DFT results

[transition-state theory on optB88-vdW//r2SCAN+rVV10] amorphous HfO2 with 6.7 OH/nm², reaction Hf(OiPr)4 → Hf(OiPr)3* + OiPr* (Hf(OiPr)4 = tetraisopropoxohafnium), cell footprint 2.39 nm², gas pressure set to 10 Pa (remark: r2SCAN+rVV10 missed its lab check on sticking probabilities; one patch of a glass that a learned potential made; other bonds change too; the product can fall back, so it assumes a further step that takes 1 s; the saddle may be that of another motion; with estimated vibrations): log10 of the net rate per site in s⁻¹, ignoring competing reactions (150 °C) = -7.3, log10 of the net rate per site in s⁻¹, ignoring competing reactions (250 °C) = -6.0, log10 of the net rate per site in s⁻¹, ignoring competing reactions (350 °C) = -5.1, log10 of the net rate per site in s⁻¹, ignoring competing reactions (450 °C) = -4.5
[transition-state theory on r2SCAN+rVV10] amorphous WO3 with 4.1 OH per nm² (a model of tungsten's native oxide), carrying the product of O-H* + MoCp2H2 → O-MoH2(C5H5)* + CpH, reaction MoH2(C5H5)* + H2 → MoH3(C5H5)* + H* (with that H on an atom that held the fragment), cell footprint 1.46 nm², gas pressure set to 10 Pa (remark: not checked against measurements; a higher saddle may lie on the way; an unconfirmed saddle; its electronic state is in doubt; one patch of a glass that a learned potential made; the product can fall back, so it assumes a further step that takes 1 s): log10 of the net rate per site in s⁻¹, ignoring competing reactions (150 °C) = -7.4, log10 of the net rate per site in s⁻¹, ignoring competing reactions (250 °C) = -8.0, log10 of the net rate per site in s⁻¹, ignoring competing reactions (350 °C) = -8.4, log10 of the net rate per site in s⁻¹, ignoring competing reactions (450 °C) = -8.7
[transition-state theory on rev-vdW-DF2//r2SCAN+rVV10] clean Ru(0001), reaction [C4H6O2]H* + RuO4 → [C4H6O2]ORuO2(OH)* at a full inhibitor layer of butanoic acid (bound by nPrCOOH → C4H7O2* + ½ H2; 6.3 per nm²), cell footprint 1.57 nm², gas pressure set to 10 Pa (remark: not checked against measurements; an unconfirmed saddle; the adsorbed precursor is ionized, so this holds only at about one per cell; with estimated vibrations): log10 of the net rate per site in s⁻¹, ignoring competing reactions (150 °C) = -8.5, log10 of the net rate per site in s⁻¹, ignoring competing reactions (250 °C) = -7.0, log10 of the net rate per site in s⁻¹, ignoring competing reactions (350 °C) = -6.0
[transition-state theory on rev-vdW-DF2//r2SCAN+rVV10] clean Cu(111), reaction Ru(PhEt)(Et-chd) → Ru(PhEt)* + Et-chd* (Ru(PhEt)(Et-chd) = (1-ethyl-1,4-cyclohexadiene)(ethylbenzene)ruthenium) at a full inhibitor layer of aniline (bound by aniline → C6H6N* + ½ H2; 5.4 per nm²), less one molecule per cell,, cell footprint 1.48 nm², gas pressure set to 10 Pa (remark: not checked against measurements; a surface atom is drawn up, over an unknown barrier; from a constrained structure, not a true saddle; the final products' energy is unknown; the inhibitors move aside, over an unknown barrier; with estimated vibrations): log10 of the net rate per site in s⁻¹, ignoring competing reactions (150 °C) = -32.3, log10 of the net rate per site in s⁻¹, ignoring competing reactions (250 °C) = -26.0, log10 of the net rate per site in s⁻¹, ignoring competing reactions (350 °C) = -21.7
[transition-state theory on r2SCAN+rVV10] amorphous Al2O3 with 7.2 OH/nm², reaction O-[C5H10F3Si]* + MoO2Cl2 → O-MoO2Cl* + [C5H10F3Si]Cl at a full inhibitor layer of (dimethylamino)dimethyl(3,3,3-trifluoropropyl)silane (bound by SiMe2(C2H4CF3)(NMe2) + H* → SiC5H10F3* + C2H7N; 1.8 per nm²), less one molecule per cell,, cell footprint 1.11 nm², gas pressure set to 10 Pa (remark: not checked against measurements; one patch of a glass that a learned potential made; the slab has a lower form; with estimated vibrations): log10 of the net rate per site in s⁻¹, ignoring competing reactions (250 °C) = -3.2, log10 of the net rate per site in s⁻¹, ignoring competing reactions (400 °C) = -1.8, log10 of the net rate per site in s⁻¹, ignoring competing reactions (550 °C) = -1.6
[transition-state theory on optB88-vdW//r2SCAN+rVV10] β-Si3N4(0001) functionalized with Si-H (6.0 nm⁻²) and NH (6.0 nm⁻²), reaction Si-H* + RuCp2 → Si-Ru(C5H5)* + CpH (RuCp2 = bis(cyclopentadienyl)ruthenium), cell footprint 1.50 nm², gas pressure set to 10 Pa (remark: r2SCAN+rVV10 missed its lab check on sticking probabilities; a lower path may exist): log10 of the net rate per site in s⁻¹, ignoring competing reactions (150 °C) = -21.3, log10 of the net rate per site in s⁻¹, ignoring competing reactions (250 °C) = -17.3, log10 of the net rate per site in s⁻¹, ignoring competing reactions (350 °C) = -14.5, log10 of the net rate per site in s⁻¹, ignoring competing reactions (450 °C) = -12.5
[transition-state theory on r2SCAN+rVV10] clean W(110), reaction [C4H9S]* + Hf(MeCp)2Me(OMe) → Me* + [C4H9S]Hf(MeCp)2(OMe) (Hf(MeCp)2Me(OMe) = methoxo(methyl)bis(methylcyclopentadienyl)hafnium) at a full inhibitor layer of butanethiol (bound by BuSH → C4H9S* + ½ H2; 6.1 per nm²), less one molecule per cell,, cell footprint 1.48 nm², gas pressure set to 10 Pa (remark: not checked against measurements; from a constrained structure, not a true saddle; the final products' energy is unknown; the reference layer relaxed to a lower form; with estimated vibrations): log10 of the net rate per site in s⁻¹, ignoring competing reactions (150 °C) = -56.2, log10 of the net rate per site in s⁻¹, ignoring competing reactions (250 °C) = -46.5, log10 of the net rate per site in s⁻¹, ignoring competing reactions (350 °C) = -39.8
[transition-state theory on rev-vdW-DF2//r2SCAN+rVV10] amorphous SiO2 with 4.1 OH per nm², reaction Ru(tmm)(CO)3 → Ru(tmm)(CO)2* + CO (Ru(tmm)(CO)3 = tricarbonyl(trimethylenemethane)ruthenium) at a full inhibitor layer of phenol (bound by phenol + OH* → C6H5O* + H2O; 4.1 per nm²), less one molecule per cell,, 1.45 nm² cell, gas at 10 Pa (remark: not checked against measurements; a product has no bond to the surface, and might desorb; from a constrained structure, not a true saddle; one patch of a glass that a learned potential made; the constraint may raise the top; the slab has a lower form; with estimated vibrations): log10 of the net rate per site in s⁻¹, ignoring competing reactions (150 °C) = -30.8, log10 of the net rate per site in s⁻¹, ignoring competing reactions (250 °C) = -25.2, log10 of the net rate per site in s⁻¹, ignoring competing reactions (350 °C) = -21.4
[transition-state theory on optB88-vdW//r2SCAN+rVV10] bare TiN(100) slab, reaction GaMe3 → GaMe2* + Me* (GaMe3 = trimethylgallium) at a full inhibitor layer of aniline (bound by aniline → C6H6N* + ½ H2; 4.5 per nm²), cell footprint 1.78 nm², gas pressure set to 10 Pa (remark: not checked against measurements; from a constrained structure, not a true saddle; the product can fall back, so it assumes a further step that takes 1 s; with estimated vibrations): log10 of the net rate per site in s⁻¹, ignoring competing reactions (150 °C) = -30.7, log10 of the net rate per site in s⁻¹, ignoring competing reactions (250 °C) = -27.7, log10 of the net rate per site in s⁻¹, ignoring competing reactions (350 °C) = -25.7
[transition-state theory on rev-vdW-DF2//r2SCAN+rVV10] native cobalt oxide, modelled as wurtzite CoO(0001) with 5.7 bridging OH/nm², reaction O-[C3H9Si]* + HfCl4 → O-HfCl3* + [C3H9Si]Cl at a full inhibitor layer of (dimethylamino)trimethylsilane (bound by SiMe3(NMe2) + H* → SiC3H9* + C2H7N; 2.8 per nm²), cell footprint 1.40 nm², gas pressure set to 10 Pa (remark: not checked against measurements; other bonds change too; this method nearly closes the oxide's gap; with estimated vibrations): log10 of the net rate per site in s⁻¹, ignoring competing reactions (150 °C) = -15.7, log10 of the net rate per site in s⁻¹, ignoring competing reactions (250 °C) = -13.2, log10 of the net rate per site in s⁻¹, ignoring competing reactions (350 °C) = -11.5
[transition-state theory on ωB97M-V//r2SCAN+rVV10] Cl-passivated Si(100)-2×1 with each dimer atom bonded to one Cl, reaction Cl* + Si3H8 → H* + SiH(SiH3)2Cl, cell footprint 1.18 nm², gas pressure set to 10 Pa (remark: r2SCAN+rVV10 missed its lab check on sticking probabilities; with estimated vibrations): log10 of the net rate per site in s⁻¹, ignoring competing reactions (150 °C) = -17.4, log10 of the net rate per site in s⁻¹, ignoring competing reactions (250 °C) = -14.2, log10 of the net rate per site in s⁻¹, ignoring competing reactions (350 °C) = -12.0, log10 of the net rate per site in s⁻¹, ignoring competing reactions (450 °C) = -10.4
[transition-state theory on r2SCAN+rVV10] Ru(0001) surface covered by disordered RuO2 with 3.8 OH/nm² (Ru native-oxide model), reaction RuCpEt(CO)2 → RuC7H5O2* + C2H5* (RuCpEt(CO)2 = dicarbonyl(cyclopentadienyl)(ethyl)ruthenium), cell footprint 1.57 nm², gas pressure set to 10 Pa (remark: this method missed its lab check on sticking probabilities; one patch of a glass that a learned potential made): log10 of the net rate per site in s⁻¹, ignoring competing reactions (150 °C) = -4.0, log10 of the net rate per site in s⁻¹, ignoring competing reactions (250 °C) = -3.2, log10 of the net rate per site in s⁻¹, ignoring competing reactions (350 °C) = -2.6, log10 of the net rate per site in s⁻¹, ignoring competing reactions (450 °C) = -2.5
[transition-state theory on rev-vdW-DF2//r2SCAN+rVV10] clean Mo(110), reaction Hf(MeCp)2Me2 → Hf(MeCp)2Me* + Me* (Hf(MeCp)2Me2 = dimethylbis(methylcyclopentadienyl)hafnium), cell footprint 1.12 nm², gas pressure set to 10 Pa (remark: this method missed its lab check on sticking probabilities; crowded by its periodic images; from a constrained structure, not a true saddle; other bonds change too; the adsorbed molecule has a nearly broken bond; the product can fall back, so it assumes a further step that takes 1 s; with estimated vibrations): log10 of the net rate per site in s⁻¹, ignoring competing reactions (150 °C) = 2.9, log10 of the net rate per site in s⁻¹, ignoring competing reactions (250 °C) = 3.5, log10 of the net rate per site in s⁻¹, ignoring competing reactions (350 °C) = 3.1, log10 of the net rate per site in s⁻¹, ignoring competing reactions (450 °C) = 2.4